First-principles data

NiCo2 (space group Fd-3m), on the lattice of RhCo2 / MACE-MPA-0 (machine-learned potential) / bulk modulus B$_0$: 147 GPa
Al$_3$RhCu$_2$ (space group P4/mmm), lattice parameters set to Ru$_2$RhAl$_3$ values / r2SCAN / avg. NN distance r$_{NN}$: 2.575 Å / ⟨d$_{NN}$⟩ (Cu site, 8-fold coordination): 2.585 Å
NbZrGe2O8 (space group P-42m) / PBEsol / electronic density of states near the Fermi level (within about 0.4 eV): 0.149 states/eV per atom
VNbLi$_2$Se$_4$ (space group P$\bar{6}$m2) / PBEsol / bulk modulus B$_0$: 72 GPa